At the r2SCAN+rVV10 level, the band of the C-C stretch of CH3 bonded to C (mixed with the N-C stretch of CH3 bonded to N; the higher in wavenumber of 2 such; 2 modes per cell) at the reacting site before the step O-H* + (O)2Hf(NEtMe)2* → (O)3Hf(NEtMe)* + HNEtMe (earlier: Hf(NEtMe)4 binds at O-H and loses NEtMe as HNEtMe, then the grafted group loses NEtMe as HNEtMe to another O-H) on OH-terminated amorphous SiO$_{2}$ (4.1 OH nm⁻²) (1.5 nm² per periodic cell) (remark: such values missed their lab check in r2SCAN+rVV10; one small patch, and a learned potential made the glass) shows a lowest harmonic normal-mode frequency within the band of 1055 cm⁻¹ and a position of the band's highest-lying mode in the harmonic approximation of 1072 cm⁻¹.